Simulation summary

crystal; symmetry; case; functional; result; measured
Hf3CaBa2O9; Cmmm, No. 65; -; DFT-PBEsol; "calculated density 7.816 g/cm³; mean nearest-neighbour distance 2.223 Å; lattice constant a 5.849 Å; lattice constant b 17.49 Å; lattice constant c 4.130 Å; average Hf-site bond length (6 nearest neighbors) 2.065 Å"; -
TaWRe2Te8; Pm, No. 6; -; PBE+D3(BJ); "calculated density 9.943 g/cm³; mean nearest-neighbour distance 2.717 Å; lattice constant a 6.284 Å; lattice constant b 3.469 Å; lattice constant c 13.47 Å; angle β between the conventional lattice vectors a and c 91.09 deg"; -
ordered AlP0.5As0.5; R3m, No. 160; -; DFT-PBEsol; "calculated density 3.070 g/cm³; mean nearest-neighbour distance 2.396 Å; lattice constant a 3.939 Å; lattice constant c 38.61 Å; average Al-site bond length (4 nearest neighbors) 2.413 Å"; -
β-copper(II) selenide; -; -; DFT (r2SCAN); "calculated density 6.015 g/cm³; mean nearest-neighbour distance 2.358 Å; lattice constant a 3.925 Å; lattice constant b 7.016 Å; lattice constant c 17.15 Å; min. NN distance for Cu 2.287 Å"; CuSe (P63/mmc): density 6 g/cm³
In3BiPAs3; Amm2, No. 38; -; DFT-PBE; "calculated density 5.419 g/cm³; mean nearest-neighbour distance 2.691 Å; lattice constant a 4.417 Å; lattice constant b 8.961 Å; lattice constant c 12.53 Å; average Bi-site bond length (4 nearest neighbors) 2.845 Å"; -
PtPdNiSi6; Imm2; -; DFT (r2SCAN); "calculated density 6.504 g/cm³; mean nearest-neighbour distance 2.376 Å; lattice constant a 3.953 Å; lattice constant b 5.719 Å; lattice constant c 11.94 Å; average Pt-site bond length (8 nearest neighbors) 2.500 Å"; -
SiIn; Fm-3m, No. 225; -; DFT-PBE; "calculated density 5.291 g/cm³; mean nearest-neighbour distance 2.820 Å; lattice constant a 5.640 Å; min. NN distance for In 2.820 Å"; -
MnCoPtNi; Pmmm; -; DFT (LDA); "calculated density 13.30 g/cm³; mean nearest-neighbour distance 2.514 Å; lattice constant a 3.544 Å; lattice constant b 3.567 Å; lattice constant c 3.632 Å; average Mn-site bond length (12 nearest neighbors) 2.532 Å"; -
Cd2BiAsS6; P312; -; DFT-PBE; "calculated density 4.526 g/cm³; mean nearest-neighbour distance 2.523 Å"; -
La2F3Br3; P-6, No. 174; -; DFT-PBEsol; "calculated density 5.605 g/cm³; mean nearest-neighbour distance 2.697 Å; lattice constant a 7.015 Å; lattice constant c 3.994 Å; average F-site bond length (3 nearest neighbors) 2.546 Å"; -
YSc4N5; R-3m, No. 166; -; DFT-PBEsol; "calculated density 4.771 g/cm³; mean nearest-neighbour distance 2.267 Å; lattice constant a 3.219 Å; lattice constant c 39.42 Å; average Y-site bond length (6 nearest neighbors) 2.355 Å"; -
L12 Au3Pd; -; -; DFT-PBEsol; "calculated density 17.75 g/cm³; mean nearest-neighbour distance 2.846 Å; lattice constant a 4.026 Å; average Pd-site bond length (12 nearest neighbors) 2.846 Å"; -
Ba2TiSnO6; Fm-3m; -; DFT-PBEsol; "calculated density 6.706 g/cm³; mean nearest-neighbour distance 2.165 Å; lattice constant a 8.104 Å; average Ba-site bond length (12 nearest neighbors) 2.865 Å"; -
ordered LaGa0.5In0.5O3; R-3, No. 148; -; DFT (LDA); "calculated density 7.465 g/cm³; mean nearest-neighbour distance 2.056 Å; lattice constant a 5.670 Å; lattice constant c 13.38 Å; average In-site bond length (6 nearest neighbors) 2.116 Å"; -
AgH2N; I-4; at 2 GPa; DFT (r2SCAN); "calculated density 5.045 g/cm³; mean nearest-neighbour distance 1.339 Å; mean radius of the first coordination shell around the silver site 2.541 Å"; -
CSi2; P3m1; -; DFT (r2SCAN); "calculated density 2.963 g/cm³; mean nearest-neighbour distance 1.984 Å; lattice constant a 3.049 Å; lattice constant c 18.99 Å; average C-site bond length (4 nearest neighbors) 1.850 Å"; -